First-principles data

Q: What does DFT-PBE give for orthorhombic palladium monosilicide?
A: The density of states at the Fermi level is 0.263 states/eV per atom.

Task: estimate the DFT (r2SCAN) result for the (001) surface of Ca2InN (Cmcm) (7.5 Å film).
Answer: density of states at the Fermi level 0.561 states/eV per atom

Q: What does r2SCAN+rVV10 give for a 2D sheet of monoclinic FeNbSe₄ (Cm) (3-layer slab) (remark: doubtful)?
A: The density of states at the Fermi level is 0.237 states/eV per atom.

Task: estimate the DFT (r2SCAN) result for the (11-20) surface of Si2CGe (R3m) (10.1 Å film) (remark: doubtful: the cells may differ in a second way, such as a distortion that only some of them made, so their differences needn't come from the stated change).
Answer: density of states at the Fermi level 0.190 states/eV per atom

Q: What does DFT-PBE give for the (11-20) surface of TaMoCN (P3m1) (4.4 Å film) (remark: doubtful)?
A: The density of states at the Fermi level is 0.382 states/eV per atom.

Task: estimate the DFT-PBE result for a (0001)-oriented surface of hexagonal TiGe (P6₃/mmc) (t_film = 15.2 Å).
Answer: density of states at the Fermi level 0.467 states/eV per atom

Q: What does DFT-PBEsol give for a (010)-oriented surface of monoclinic AgSe (C2/c) (t_film = 6.2 Å)?
A: The density of states at the Fermi level is 0.981 states/eV per atom.

Q: What does DFT-PBEsol give for a (001)-oriented surface of B11 TiCu (t_film = 11.7 Å)?
A: The density of states at the Fermi level is 1.256 states/eV per atom.

Q: What does PBE+D3(BJ) give for rhombohedral SbGaSe₂Te (R3m)?
A: The density of states at the Fermi level is 0.146 states/eV per atom.

Task: estimate the DFT (LDA) result for the (110) surface of TaNbSe8 (P422) (16.7 Å film).
Answer: density of states at the Fermi level 0.303 states/eV per atom

Task: estimate the PBE+D3(BJ) result for a 2D sheet of monoclinic TaMoSe₄ (Cm) (thickness 1 layer).
Answer: density of states at the Fermi level 0.551 states/eV per atom

Q: What does DFT-PBEsol give for the (010) surface of NiSi (Pmmn) (8.2 Å film)?
A: The density of states at the Fermi level is 0.263 states/eV per atom.

Task: estimate the RPBE result for a (010)-oriented surface of marcasite iron ditelluride (Pnnm) (t_film = 12.5 Å) (remark: doubtful).
Answer: density of states at the Fermi level 0.550 states/eV per atom

Task: estimate the PBE+D3(BJ) result for a 2D sheet of tetragonal indium phosphide (InP) (P4/nmm) (2-layer slab) (remark: doubtful).
Answer: density of states at the Fermi level 0.165 states/eV per atom

Q: What does DFT (LDA) give for monoclinic ordered NiGe₀.₅Si₀.₅ (P2₁/m)?
A: The density of states at the Fermi level is 0.268 states/eV per atom.

Q: What does DFT (LDA) give for a (110)-cut slab of hafnium carbide (HfC) (thickness of about 10 Å, with substitution of the outermost C by S) (remark: doubtful)?
A: The density of states at the Fermi level is 0.426 states/eV per atom.

Q: What does revPBE give for a (010)-oriented surface of orthorhombic ZrNb₂ (Fmmm) (t_film = 9.9 Å) (remark: doubtful)?
A: The density of states at the Fermi level is 1.565 states/eV per atom.

Task: estimate the DFT-PBE result for δ-WN (P-6m2).
Answer: density of states at the Fermi level 0.512 states/eV per atom and mean Fermi velocity 7.033 10⁵ m/s

Q: What does DFT (LDA) give for the (010) surface of CsK4 (C2/m) (7.4 Å film)?
A: The density of states at the Fermi level is 0.777 states/eV per atom.

Task: estimate the PBE+D3(BJ) result for a 2D sheet of orthorhombic ordered W₀.₅Mo₀.₅Te₂ (Pmn2₁) (4-layer slab).
Answer: density of states at the Fermi level 0.226 states/eV per atom

Q: What does DFT-PBE give for a (010)-oriented surface of orthorhombic CdIn (Cmmm) (t_film = 4.7 Å) (remark: doubtful)?
A: The density of states at the Fermi level is 0.686 states/eV per atom.

Task: estimate the WC result for a (010)-oriented surface of B27 titanium monosilicide (t_film = 5.4 Å).
Answer: density of states at the Fermi level 0.534 states/eV per atom

Q: What does DFT-PBE give for the (11-20) surface of TaNbC2 (P-6m2) (7.4 Å film)?
A: The density of states at the Fermi level is 0.507 states/eV per atom.

Task: estimate the PW91 result for orthorhombic PtRu₂GaAl₂ (Cmmm).
Answer: density of states at the Fermi level 0.217 states/eV per atom

Task: estimate the PBE+D3(BJ) result for trigonal TiSSe (P3̄m1).
Answer: density of states at the Fermi level 0.287 states/eV per atom

Q: What does r2SCAN+D3(BJ) give for a 2D sheet of trigonal CdSiS₃ (P3m1) (thickness 1 layer)?
A: The density of states at the Fermi level is 0.311 states/eV per atom.

Task: estimate the RPBE result for the (110) surface of MgTiAgTl (F-43m) (12.0 Å film).
Answer: density of states at the Fermi level 0.802 states/eV per atom

Q: What does DFT-PBE give for a (001)-oriented surface of tetragonal tantalum disilicide (TaSi₂) (I4/mmm) (t_film = 4.1 Å)?
A: The density of states at the Fermi level is 0.746 states/eV per atom.

Q: What does DFT-PBEsol give for a (001)-oriented surface of austenite (iron) (t_film = 7.0 Å) (remark: not the ground state)?
A: The density of states at the Fermi level is 0.967 states/eV per atom, the spin polarisation near the Fermi level is -30.52 % and the largest spin moment on one atom is 2.707 μB.

Q: What does DFT (r2SCAN) give for the (001) surface of Ir2Al9 (P21/c) (4.4 Å film)?
A: The density of states at the Fermi level is 0.456 states/eV per atom.

Task: estimate the WC result for NiCr2Te4 (C2/m).
Answer: density of states at the Fermi level 0.646 states/eV per atom, spin polarisation near the Fermi level 7.70 % and largest spin moment on one atom 3.218 μB

Task: estimate the DFT-PBEsol result for a (001)-oriented surface of cubic nickel(II) sulfide (NiS) (Fm3̄m) (t_film = 11.6 Å).
Answer: density of states at the Fermi level 0.719 states/eV per atom